Calculated properties

LaP<sub>7</sub> [P2<sub>1</sub>/c, #14] by HSE => calculated VBM–CBM gap 1.41 eV
NaScTiO4 [Pmc21] by r2SCAN+rVV10 => calculated density 3.92 g/cm^3, energy relative to competing phases 5 meV per atom, crystal binding energy relative to isolated atoms 6.39 eV/atom
Sc<sub>5</sub>Zr<sub>5</sub>Ga<sub>6</sub> [Amm2, #38] by r²SCAN => total magnetic moment per atom 0.00 μB/atom
(101) CaIrIn surface [Pnma, #62] by the study of adsorption in HSE06+D4 (starting from r2SCAN's structures) => E<sub>ads</sub>(O) from HSE06+D4 -0.60 eV
ReSn7Ag32Se32 [Cm, monoclinic] by r2SCAN+rVV10 => mean atomic volume 24.1 A^3/atom
ordered Sb<sub>2</sub>Te<sub>1.5</sub>Se<sub>1.5</sub> [R3m, #160] by HSE => calculated VBM–CBM gap 0.21 eV [observed: Sb2Te1.5Se1.5 (alloy): optical gap 0.09 eV (optical properties)]
NaAg<sub>7</sub>Rh<sub>8</sub>S<sub>16</sub> [Cm, #8] by r2SCANh => formation enthalpy -0.58 eV/atom
KSmTe<sub>2</sub> [R-3m, #166] by r2SCAN+rVV10 => elastic shear modulus 20 GPa, Young's modulus E 49 GPa
ZrMoP [P-62m, #189] by r2SCAN, for its lowest face => γ<sub>s</sub> 2.25 J/m², work function Φ 4.01 eV
Sc<sub>31</sub>ZrAg<sub>32</sub> [Im-3m, #229] by r²SCAN => compression modulus 89 GPa
Ca<sub>2</sub>NbO<sub>4</sub> [Pbam, #55] by r²SCAN => elastic shear modulus 62 GPa, Young's modulus E 160 GPa
Ba2ScRuO6 [Fm-3m] by r2SCAN+rVV10 => mean atomic volume 13.3 A^3/atom
Mn<sub>2</sub>Te<sub>3</sub>O<sub>8</sub> [C2/c, #15], ion: Cu, by: interstitial, directions: 1 by a learned potential (on structures that it relaxed and DFT didn't) => MLIP migration barrier of interstitial Cu along the lowest-energy path 0.828 eV
YB [R-3m, #166] by r2SCAN+rVV10 => elastic shear modulus 32 GPa, Young's modulus E 85 GPa
(104) CaAg<sub>5</sub>In surface [Pnma, #62] by r²SCAN => workfunction 3.95 eV
triplite-type Co<sub>2</sub>(PO<sub>4</sub>)F by r2SCAN+U => compression modulus 132 GPa